Calculated properties

compound, symmetry, system, theory, remark, result
orthorhombic CrNb₅, Cmmm, 10 GPa, PET-OMat-S (machine-learned potential), without LO-TO splitting, highest zone-center phonon 266 cm⁻¹
orthorhombic GaB₂P₃, Imm2, -, MACE-MPA-0 (machine-learned potential), -, bulk modulus 102 GPa
Ti2BP, P63/mmc, -, HSE, -, bulk modulus 171 GPa
tetragonal Al₈Mg, I4/mmm, -, PET-OMat-S (machine-learned potential), -, shear modulus (Hill average) 21.79 GPa; Young's modulus (Hill average) 59.26 GPa; elastic constant C11 100.3 GPa; elastic constant C12 57.43 GPa; elastic constant C13 54.83 GPa; elastic constant C33 98.72 GPa
monoclinic MoVTiTe₆, Cm, -, r2SCAN+rVV10, -, formation energy -0.45 eV per atom
TiSi3C4, P3m1, -, GGA-PBEsol, -, static dielectric constant 15.1
rhombohedral ordered GaSe₀.₅S₀.₅, R3m, uniaxial strain ε = +0.5% along [11̄00], HSE06+D3(BJ), -, lowest optical phonon at the zone centre (negative if imaginary) 24.63 cm⁻¹
Sr3Lu4O9, R3, -, MACE-MPA-0 (machine-learned potential), -, volume 15.5 Å³ per atom